[r2SCAN] CuAl2 [#140], C16, tension ∥ [110], all other σij = 0: volumetric strain at a tensile strain of 1% = 0.5 %, volumetric strain at a tensile strain of 2.5% = 1.3 %
[r2SCAN] Ru [#194], periodically ordered alloy containing 1 Pd_Ru per 16 Ru lattice sites, neutral Ru15Pd supercell, space group P-6m2, uniaxial tension along [0001], all other stress components relaxed (remark: run without spin, though a magnetic state lies lower at the highest stress): volumetric strain at a tensile strain of 12.5% = 7.3 %, volumetric strain at a tensile strain of 15% = 8.7 %, volumetric strain at a tensile strain of 17.5% = 10.2 %
[r2SCAN] TiAl [#123], L1_0, uniaxial tensile stress along [101] with the remaining stress components relaxed to zero (remark: run without spin, though a magnetic state lies lower at the highest stress): volumetric strain at a tensile strain of 13.8% = 5.5 %, volumetric strain at a tensile strain of 15% = 5.7 %, volumetric strain at a tensile strain of 17.5% = 5.3 %
[r2SCAN+rVV10] BN [#194], layered hexagonal form, shear on (0001) in [2-1-10], remaining stress components zero: relative volume change at 14% shear strain = 1.1 %